Tm2CdIn5 (Pbam), (201) surface | r²SCAN | surface energy γ: 0.9 J/m2
Sc2ZrN3 (Immm), (105) surface | r²SCAN | surface energy γ: 1.8 J/m2
(21-30) 2H-zinc selenide surface | r²SCAN+rVV10 | surface energy γ: 0.5 J/m2; vs experiment: ZnSe (F-43m): surface energy 0.6 J/m² ((110) face, fracture energy, fracture experiments)
nevskite (bismuth monoselenide) (P-3m1, #164), (0001) slab | r²SCAN+rVV10 | surface energy γ: 0.1 J/m2
(101) Ca2Ga2S5 surface (Pbca, #61) | r²SCAN | surface energy γ: 0.6 J/m2
(102) AgZn2InTe4 surface (I-4, #82) | r²SCAN+rVV10 | surface energy γ: 0.4 J/m2
(102) KInSe2 surface (I-42d, #122) | r²SCAN | surface energy γ: 0.4 J/m2
(211) Y3In2Ga3O12 surface (Ia-3d, #230) | r²SCAN (remark: may be polar) | surface energy γ: 1.7 J/m2
(110) NaIr4Sb12 surface (Im-3, #204) | r²SCAN | surface energy γ: 0.9 J/m2
CuHg2AlTe4 (I-4), (102) surface | r²SCAN+rVV10 | surface energy γ: 0.4 J/m2
(001) Pd5InP surface (P4/mmm, #123) | r²SCAN | surface energy γ: 1.4 J/m2
(110) K2NiF4-type CaNdAlO4 surface (I4mm, #107) | r²SCAN+rVV10 | surface energy γ: 1.7 J/m2